Calculated properties

With SOGGA, we obtain for Cs2CeIBr5 in Cm an E_mix (ref. Cs2CeBr6 and Cs2CeI6, both P-3m1) of 3.641 meV per atom.